Simulation summary

crystal & space group & case & method & remark & result \\
\hline
Si(111) with an overlayer of Si3N4 & - & N atom (bonded to 3 Si at 1.76 to 1.77 Å; 3.4 Å from the defect's centre; 0.7 Å into the amorphous Si3N4 from the interface) at an N vacancy (charge 0; spin moment 1 μB; 1.2 Å into the amorphous Si3N4 from the interface) in a stack & HSE06 ΔSCF & atoms' shifts narrowly missed their lab check; one small model of the interface; the mean of any spin-split line & N 1s core-electron binding energy shift (ΔCEBE), zeroed at the interior average of the amorphous Si3N4 film without the defect -0.40 eV \\
clean (001) face of TiSi2 in the C54 structure & - & N atom (in C6H18HfN3; bonded to 2 C and Hf) of reacted HfCp(NMe2)3 (split into C6H18HfN3 (on Si and Ti) and C5H5 (on Ti)), adsorbed at a surface density of 0.64 × 10¹⁴ per cm² & RPBE ΔSCF on r²SCAN+rVV10 geometries & not checked against measurements; the thin slab distorts; the surface is metastable, as it has a lower form; other products may be lower; the hole is probably overscreened in this small cell; a charge-transfer final state, so the main line may lie higher & core-level N 1s binding-energy shift (relative to N bonded to 2 C and Hf in gaseous HfCp(NMe2)3, a mean over 3 such atoms, after adding the adsorbate-free surface's work function) -1.03 eV \\
wurtzite GaN & P63mc & In on Ga's site next to Mg on Ga's site, charge -1, atom: N with 2 Ga at 1.89 Å, 1 Mg at 2.02 Å and 1 In at 2.08 Å, 2.0 Å from the defect & HSE06 ΔSCF on r²SCAN geometries & such values missed their lab check & N 1s XPS chemical shift relative to the defect-free host -1.21 eV \\
HfSiO4 & I41/amd & N on O's site next to Si on Hf's site, charge +3, atom: N with 2 O at 1.46 Å, 1 Si at 1.85 Å and 1 Hf at 2.91 Å, part of the defect & HSE06 ΔSCF on r²SCAN geometries & such values missed their lab check & N 1s core-level shift with respect to N_O in the -1 charge state 8.28 eV \\
Si3N4 on the polar faces of GaN & - & N atom (bonded to 2 Si at 1.72 to 1.77 Å and 1 Ga at 1.97 Å; 0.0 Å from the defect's centre; 1.3 Å into the amorphous Si3N4 from the interface at the Ga face (0001) of GaN) at an N dangling bond (backed by two Si and one Ga) (charge -1; 1.3 Å into the amorphous Si3N4 from the interface at the Ga face (0001) of GaN) in a stack & r²SCAN ΔSCF on HSE06 geometries & atoms' shifts narrowly missed their lab check; one small model of the interface & defect-induced shift in the N 1s binding energy of the same atom -2.06 eV \\
Al2O3 on (0001) Al0.25Ga0.75N & - & N atom (bonded to 2 Ga at 1.87 to 1.98 Å and 2 Al at 1.92 to 1.94 Å; 3.3 Å from the defect's centre; 4.1 Å into the Al0.25Ga0.75N from the interface at the Ga face (0001) of Al0.25Ga0.75N) at an N vacancy (charge +3; 4.0 Å into the Al0.25Ga0.75N from the interface at the Ga face (0001) of Al0.25Ga0.75N) in a stack & r²SCAN ΔSCF on HSE06 geometries & atoms' shifts narrowly missed their lab check; one small model of the interface; the glass has partly ordered & N 1s core-level shift (CLS) from the mean binding energy inside the Al0.25Ga0.75N in the absence of the defect 1.29 eV \\
Si(001) with an overlayer of Si2N2O & - & N atom (bonded to 1 H at 1.02 Å and 2 Si at 1.75 Å; 4.6 Å from the defect's centre; 4.6 Å into the amorphous Si2N2O from the other interface) at an O vacancy (charge 0; 2.8 Å into the amorphous Si2N2O from the interface) in a stack & HSE06 ΔSCF & atoms' shifts narrowly missed their lab check; one small model of the interface & defect-induced shift in the N 1s binding energy of the same atom -0.02 eV \\
amorphous SiO2 surface at a coverage of 4.1 OH per nm² & - & N atom (in C10H31N5Ta; bonded to 2 C and Ta; one of 4 alike) of reacted Ta(NMe2)5 (turned into C10H31N5Ta (with H from the slab, on O)), adsorbed at a surface density of 0.69 × 10¹⁴ per cm² & r²SCAN ΔSCF on r²SCAN+rVV10 geometries & not checked against measurements; one small patch, and a learned potential made the glass; the surface is metastable, as it has a lower form; other products may be lower & core-level N 1s binding-energy shift relative to N bonded to 2 C and Ta in gaseous Ta(NMe2)5, a mean over 5 such atoms -0.15 eV; initial-state part of the N 1s shift relative to N bonded to 2 C and Ta in gaseous Ta(NMe2)5, a mean over 5 such atoms 0.49 eV; ΔBE_FS(N 1s) vs. N bonded to 2 C and Ta in gas-phase Ta(N(CH3)2)5, averaged over 5 such atoms -0.64 eV \\